Task: estimate the PBEsol+SOC result for rhombohedral CrGaB2O6 [R-3] (uniaxially strained by +2.25% along [0001]).
Answer: largest spin moment on one atom 2.810 μB and largest orbital moment on one atom, in size 0.031 μB